Simulation summary

Calculations on BaY$_{2}$PdSe$_{4}$ (space group Cmcm) with r2SCAN+rVV10 shifted to the HSE06 gap yield a refractive index n$_{a}$ at 589 nm of 3.04, a refractive index n along [010] at λ = 589 nm of 2.86 and a refractive index along the c axis at 589 nm of 3.09.